Calculated properties

PBEsol on HSE06 geometries gives Ba on Hf's site next to S on O's site in monoclinic HfO2 [P21/c] (charge +1, spin 1/2, on the O site with 3 Hf at a mean 2.08 Å, about C1 symmetry, nucleus: Hf with 6 O at 2.02 to 2.22 Å and 1 S at 2.48 Å, 2.48 Å from the atom with the most spin) (remark: this charge is never the stable one; the isotropic part lacks core polarization) a ¹⁷⁷Hf isotropic hyperfine parameter a_iso of -9.43 MHz and a ¹⁷⁷Hf dipolar HFC A_dip (A∥ = A_iso + 2A_dip) of -0.69 MHz.